Computed values

crystal & symmetry & case & functional & remark & result & experiment \\
\hline
Ti$_{23}$PdIr$_8$ & I-4m2, #119 & - & r²SCAN+SOC & - & near-Fermi-level density of states (DOS, window half-width ≈ 0.4 eV) 1.141 states/eV per atom & - \\
BaSrPtSi & - & slab cut parallel to the (11-20) plane, ~11 Å thick, indexed on the ordered crystal's axes, outermost Ba replaced by Ca & HSE06 & - & near-Fermi-level density of states (DOS, window half-width ≈ 0.2 eV) 0.600 states/eV per atom & - \\
Y$_4$CNO$_2$ & I4/mmm, #139 & - & r²SCAN & - & near-Fermi-level density of states (DOS, window half-width ≈ 0.4 eV) 0.192 states/eV per atom & - \\
YNbAsO & P4/nmm, #129 & - & r²SCAN & - & a 3.956 Å; unit cell dimension c 9.022 Å; mass per unit volume 6.415 g/cc; mean NN distance 2.456 Å; min. internuclear distance 2.253 Å & - \\
Mo3Se4 & R-3 & - & GFN1-xTB (tight binding) & - & calculated largest energy gap near the Fermi level 0.996 eV; calculated HOMO-LUMO gap 0.000 eV & band gap 0 eV (Chevrel phase, a metal, no gap) \\
BeZnGe$_2$N$_4$ & I-4, #82 & lead-for-germanium substitution (site 2 of 2), 1 in every 10 substituted & PBEsol & - & substitutional energy 3.18 eV & - \\
TiTaCu & P4/nmm, #129 & (100)-oriented surface, d$_{slab}$ = 6.4 Å & HSEsol & doubtful: it includes the strain energy of another functional's geometry & surface energy per unit area 2.50 J/m^2 & - \\
Al$_2$PBi & I-42d, #122 & - & MS-PBEl & - & cell volume per atom 25.9 A^3/atom & - \\